bare Mo(110), intact adsorbed tricarbonyl(1,3-cyclohexadiene)ruthenium, coverage 0.89 per nm²
functional: r2SCAN on r2SCAN+rVV10 geometries
WF after adsorption: 4.00 eV

bare Ru(0001) slab, reacted HfCp2Me2 (split into C11H13Hf (on Ru) and CH3 (on Ru)), 0.99 nm⁻² coverage
functional: r2SCAN on r2SCAN+rVV10 geometries
remark: other products may be lower
WF after adsorption: 3.05 eV